First-principles data

At the DFT-PBEsol level, Pb4CdSTe4 in R-3m (under biaxial strain of +1.6% in the (0001) plane) shows a lowest zone-center optical phonon frequency (negative if imaginary) of 31.55 cm^-1.
At the DFT-PBEsol level, Sc2InAlN4 in P4mm shows a lowest zone-center optical phonon frequency (negative if imaginary) of -103.6 cm^-1.
At the DFT (r2SCAN) level, Tl2BaSn2Te4 in C2/m shows a lowest zone-center optical phonon frequency (negative if imaginary) of 18.73 cm^-1.
At the rVV10 level, PdSe2 in P21/c (+2% biaxial strain in the (001) plane, other dimensions held) shows a lowest zone-center optical phonon frequency (negative if imaginary) of 62.41 cm^-1.
At the DFT (r2SCAN) level, dhcp Pd (+1.6% axial strain in the [11-20] direction) shows a lowest zone-center optical phonon frequency (negative if imaginary) of 43.60 cm^-1.
At the DFT-PBEsol level, GeSn6C in P3m1 (+2.4% biaxial strain in the (0001) plane, other dimensions held) shows a lowest zone-center optical phonon frequency (negative if imaginary) of 27.22 cm^-1.
According to DFT-PBEsol, InGa3N3As in P3m1 (cell parameters taken from InAl3N3As) has a lowest zone-center optical phonon frequency (negative if imaginary) of 49.40 cm^-1.
At the DFT-PBEsol level, ZrAuZnSn in Pmmm shows a lowest zone-center optical phonon frequency (negative if imaginary) of 53.95 cm^-1, an electron-phonon coupling constant λ of 0.373 and an electronic MFP λe (T = 300 K) of 8.876 nm.
According to DFT-PBEsol, ZnPbP2 in I-42d has a lowest zone-center optical phonon frequency (negative if imaginary) of 58.42 cm^-1, a direction-averaged lattice contribution to the thermal conductivity at 300 K of 17.72 W/mK, a lattice contribution to the thermal conductivity normal to the c axis at 300 K of 17.97 W/mK, a κph ∥ c at 300 K of 17.22 W/mK and a Tr(κL)/3 at 300 K with zero isotopic mass variance of 18.27 W/mK.
According to PET-OMAD-S (machine-learned potential), TiGe in P63/mmc has a lowest zone-center optical phonon frequency (negative if imaginary) of 161.9 cm^-1.
According to DFT-PBEsol, ordered Sn0.5Ge0.25Si0.25 in Fmm2 has a lowest zone-center optical phonon frequency (negative if imaginary) of 49.88 cm^-1.
At the BEEF-vdW level, CoAgTe4 in P2/m shows a lowest zone-center optical phonon frequency (negative if imaginary) of 51.86 cm^-1.
At the DFT-PBEsol level, TiPTe in Immm shows a lowest zone-center optical phonon frequency (negative if imaginary) of 123.1 cm^-1.
At the PET-OMat-S (machine-learned potential) level, ZrRu2In in Fm-3m shows a lowest zone-center optical phonon frequency (negative if imaginary) of 149.6 cm^-1.
According to PBE0, CdZnSi2As4 in I-4 (under biaxial strain of -1% in the (100) plane) has a lowest zone-center optical phonon frequency (negative if imaginary) of 63.26 cm^-1.
At the DFT-PBEsol level, monoclinic LaNbO4 shows a lowest zone-center optical phonon frequency (negative if imaginary) of 111.3 cm^-1, a ⟨ε∞⟩ of 4.931 and a static refractive index n(0) averaged over directions of 2.221. In experiments on it, the refractive index is 2.077 (fergusonite, single crystal, least principal value).
According to hybrid DFT (HSE06), Mg4NbO5 in I4/m has a lowest zone-center optical phonon frequency (negative if imaginary) of -296.2 cm^-1.
According to DFT-PBEsol, chalcopyrite CuInTe2 has a lowest zone-center optical phonon frequency (negative if imaginary) of 48.06 cm^-1, a direction-averaged lattice contribution to the thermal conductivity at 300 K of 8.383 W/mK, a lattice contribution to the thermal conductivity normal to the c axis at 300 K of 8.497 W/mK, a κph ∥ c at 300 K of 8.154 W/mK and a Tr(κL)/3 at 300 K with zero isotopic mass variance of 8.508 W/mK. As measured, it has a thermal conductivity of 4.9 W/(m K) (chalcopyrite, 300 K).
According to hybrid DFT (HSE06), WAlO4 in Cmmm (under biaxial strain of +2.4% in the (010) plane) has a lowest zone-center optical phonon frequency (negative if imaginary) of 114.0 cm^-1.
According to PET-OMat-S+D3(BJ) (machine-learned potential), β-MoSi2 (+2.4% (10-10) biaxial strain, out-of-plane dimension fixed) has a lowest zone-center optical phonon frequency (negative if imaginary) of 179.8 cm^-1.
According to DFT-PBEsol, Cd2Hg2ZnS5 in I-4m2 (under biaxial strain of -1.5% in the (001) plane) has a lowest zone-center optical phonon frequency (negative if imaginary) of 25.64 cm^-1.
According to DFT (r2SCAN), Ge3C in P-3m1 (cell parameters taken from Si3C) has a lowest zone-center optical phonon frequency (negative if imaginary) of 21.25 cm^-1.
According to PET-OMat-S (machine-learned potential), PbTe in P6_3/mmc has a lowest zone-center optical phonon frequency (negative if imaginary) of 25.28 cm^-1.
According to DFT (r2SCAN), AlBN2 in Pmn21 has a lowest zone-center optical phonon frequency (negative if imaginary) of 295.1 cm^-1, a direction-averaged lattice contribution to the thermal conductivity at 300 K of 58.72 W/mK and a Tr(κL)/3 at 300 K with zero isotopic mass variance of 59.95 W/mK.
At the DFT (r2SCAN) level, Pd2AuZn3 in P4/mmm (+1.5% (001) biaxial strain, out-of-plane dimension fixed) shows a lowest zone-center optical phonon frequency (negative if imaginary) of 52.90 cm^-1.
At the rigid-ion Morse (force field) level, ZnGeO3 in Amm2 shows a lowest zone-center optical phonon frequency (negative if imaginary) of 50.71 cm^-1.
According to DFT-PBEsol, VTa2B2 in P4/mbm has a lowest zone-center optical phonon frequency (negative if imaginary) of 135.1 cm^-1, an e-ph resistivity at 300 K (I ∥ ab) of 9.909 uOhm cm, a c-axis resistivity due to electron-phonon scattering at 300 K of 7.231 uOhm cm, an electron-phonon coupling constant λ of 0.159 and an electronic MFP λe (T = 300 K) of 17.16 nm.
At the DFT-PBEsol level, NbRuSi in P-6m2 (under biaxial strain of +2% in the (10-10) plane) shows a lowest zone-center optical phonon frequency (negative if imaginary) of 124.9 cm^-1.
At the hybrid DFT (HSE06) level, HgTe in P3221 (+3.6% shear strain between [11-20] and [0001]) shows a lowest zone-center optical phonon frequency (negative if imaginary) of 16.32 cm^-1.
According to DFT-PBEsol, SrLu2S2H4 in I4/mmm (+1% [100] uniaxial strain, lateral dimensions fixed) has a lowest zone-center optical phonon frequency (negative if imaginary) of 69.97 cm^-1.
According to DFT-PBEsol, RhAu in I41/amd has a lowest zone-center optical phonon frequency (negative if imaginary) of 127.2 cm^-1.
According to MACE-MPA-0 (machine-learned potential), InSn in P4/mmm (under an applied pressure of 3 GPa) (remark: doubtful: it relaxed to a cell whose proportions differ from the given one's by over 8%) has a lowest zone-center optical phonon frequency (negative if imaginary) of 43.10 cm^-1.